BaTi4O9 (Pmmn), (012) slab, outermost layer O, subsurface Ba (out of BaTi2O), TiO3, Ti, O, O, O, O, Ti2O (out of BaTi2O) and O / r2SCAN / surface formation energy: 0.83 J/m2
La2Ti3O9 (C2/m), (31-3) slab, outermost layer a half layer of O, subsurface La2Ti3O3, from the bulk band edges / HSE06 / conduction band minimum below the vacuum level: 3.92 eV